Calculated properties

At the rev-vdW-DF2 level, an ultrathin sheet of rhombohedral SnCdS2 (R3m, no. 160) (1 layer) shows a cleavage energy of 0.30 J/m^2.

According to PBE+D3(BJ), an ultrathin sheet of hexagonal NbSe2 (P6_3/mmc, no. 194) (4 layers) has a cleavage energy of 0.58 J/m^2.

At the rev-vdW-DF2 level, a sheet of Sb2S3 (R-3m) (3 layers) shows a cleavage energy of 0.32 J/m^2.

According to r²SCAN+D3(BJ), an ultrathin sheet of rhombohedral ordered GaTe0.5Se0.5 (R3m, no. 160) (2 layers) has a cleavage energy of 0.28 J/m^2.

At the SevenNet-l3i5+D3(BJ) (machine-learned potential) level, a sheet of Sb4Se3S3 (Pmn21) (2 layers) shows a cleavage energy of 0.49 J/m^2.

At the rVV10 level, a sheet of MnPSe3 (C2/m) (1 layer) (remark: not the ground state) shows a cleavage energy of 0.33 J/m^2.

At the PET-OMAD-S+D3(BJ) (machine-learned potential) level, a sheet of 2H-CdI2 (P-3m1) (1 layer) shows a cleavage energy of 0.36 J/m^2.

According to PET-OMAD-S+D3(BJ) (machine-learned potential), a sheet of InTaS2Se2 (Pm) (3 layers) has a cleavage energy of 0.74 J/m^2.

At the optB88-vdW level, an ultrathin sheet of β-ZrNCl (2 layers) shows a cleavage energy of 0.32 J/m^2.

According to rev-vdW-DF2, an ultrathin sheet of monoclinic SnZrTe4 (P2/m, no. 10) (1 layer) has a cleavage energy of 0.34 J/m^2.

According to LDA, an ultrathin sheet of tetragonal LiOH (P4/nmm, no. 129) (1 layer) has a cleavage energy of 0.32 J/m^2.

At the PBE+D3(BJ) level, an ultrathin sheet of rhombohedral TaS2 (R-3m, no. 166) (1 layer) shows a cleavage energy of 0.53 J/m^2.

At the PBE+D3(BJ) level, a sheet of WMoTe4 (Pmn21) (1 layer) shows a cleavage energy of 0.58 J/m^2.

At the PET-MAD-S 1.6+D3(BJ) (machine-learned potential) level, an ultrathin sheet of monoclinic BiSb3Se2Te4 (Cm, no. 8) (1 layer) shows a cleavage energy of 0.35 J/m^2.

According to LDA, an ultrathin sheet of orthorhombic As (1 layer) (remark: doubtful: it relaxed to a cell whose proportions differ from the given one's by over 8%) has a cleavage energy of 0.47 J/m^2.

According to PET-OMat-S+D3(BJ) (machine-learned potential), an ultrathin sheet of 1T-HfS2 (2 layers) has a cleavage energy of 0.43 J/m^2.